First-principles data

HCOOH on amorphous SiO2 with 4.1 Si-CH3 groups/nm², non-dissociative adsorption, θ = 0.69 nm⁻² by HSE06-D3//r2SCAN+rVV10 (remark: not checked against measurements; one small patch, and a learned potential made the glass; at best metastable, as a reacted form is lower in r2SCAN+rVV10) => adsorption energy, defined as E(adsorbate/surface) − E(surface) − E(free adsorbate) -0.54 eV
HfCl4 adsorbed on Si(100)-(2×1), with one NH2 and one H on each dimer, and every NH2 on the same side of the row, coverage 0.85 per nm², intact by HSE06-D3//r2SCAN+rVV10 (remark: not checked against measurements) => adsorption energy, defined as E(adsorbate/surface) − E(surface) − E(free adsorbate) -2.00 eV
substitutional Al_Hf defect at the (100) 180° domain wall of Pca2_1 Hf0.5Zr0.5O2, tetragonal motif maintained, polar layers lined up, layer-by-layer cation alternation along the c axis, -1 charge state, defect at x = 0, y = 0, z = 0 of the nonpolar parent cell, 1 defect per 51 Å² of domain wall by HSE06 on r2SCAN+rVV10 geometries (remark: not checked against measurements; the two domains differ here, though by symmetry they shouldn't; uncorrected for its images' field, which can attract the wall) => abs(ΔE) between the two domains 0.025 eV
a-HfO2 with a surface OH coverage of 6.7 per nm², reaction O-[C6H11]* + Ru(EtCp)2 → O-Ru(EtCp)* + [C6H11]EtCp (Ru(EtCp)2 = bis(ethylcyclopentadienyl)ruthenium) at a full inhibitor layer of 3-hexyne (bound by hexyne + H* → C6H11*; 2.5 per nm²), slab cell with a surface area of 1.19 nm² by rev-vdW-DF2//r2SCAN+rVV10 (remark: not checked against measurements; one patch of a glass that a learned potential made) => energy of the adsorbed products relative to the separated reactants 1.53 eV
ZrO2 in the tetragonal P42/nmc phase with 12.5% titanium substitution on the cation sublattice, epitaxially strained to the (001) plane of the polar phase at 0% biaxial strain, in its own lowest-energy orientation, single Zr28Ti4O64 SQS by r2SCAN+rVV10 (remark: this method missed its lab check; the tetragonal cell is distorted, and is tetragonal only on average; linear only in small fields) => orientationally averaged static dielectric constant, clamped cell 52.7, static ε^S_33 in the film frame, with the fourfold axis in the film plane 65.8, lowest principal clamped static permittivity ε^S 19.0, intermediate principal clamped static permittivity ε^S 55.4, highest principal static relative permittivity at constant strain 83.6
WSi2 (I4/mmm), In on Si's site, rich limits set by the pure elements or spontaneous vacancies, ignoring other compounds by optB86b-vdW on r2SCAN geometries (remark: not checked against measurements; may not be converged with the cell's size) => heat of solution of bulk indium at the W-rich limit 1.81 eV, heat of solution of bulk indium at the Si-rich limit 2.27 eV
Al3Ni (Pnma), Ni vacancy by r2SCAN meta-GGA (remark: not checked against measurements) => activation volume of migration along the b axis 6.0 Å^3, Vineyard attempt frequency along b 31 THz, magnitude of the imaginary frequency at the saddle point along b 2.9 THz
gaseous ReF5 by ωB97X-D3(BJ) => molecular dipole moment 0.00 D